r²SCAN run on trigonal PbSi₃C₃Sn (P3m1, No. 156), two-dimensional (2D) nanosheet, 1 layer (remark: doubtful) finished: work function φ = 4.10 eV
r²SCAN run on hexagonal aluminum diboride (AlB₂) (P6/mmm, No. 191), (101̄1) surface, 12.2 Å film finished: work function φ = 4.51 eV